DFT results

Task: estimate the r²SCAN+rVV10 result for interstitial O in stibnite Sb2S3 (Pnma).
Answer: Bader charge of the O atom (defect charge +4) -1.25 e, Bader charge of the O atom (defect charge 0) -1.21 e and Bader charge of the O atom (defect charge -2) -1.29 e